CuFeOF3 [C2]
functional: r2SCAN+U
maximum local magnetic moment: 3.87 Bohr magnetons
Js: 0.00 T
energy of the lowest non-ferromagnetic order relative to the ferromagnetic state: -29 meV per magnetic atom

CdZn4S5 [I-4]
functional: DFT (PBE)
crystal density: 4.18 g/cm^3
decomposition energy ΔEd (compound minus competing phases): 7 meV/atom
cohesive energy: 2.83 eV per atom